{"formula": "rhombohedral InSe", "sg": "R3m", "xc": "PET-OMat-S+D3(BJ) (machine-learned potential)", "E_f [eV atom⁻¹]": -0.49, "measured": "formation enthalpy -118 kJ/mol (rhombohedral, 298 K)"}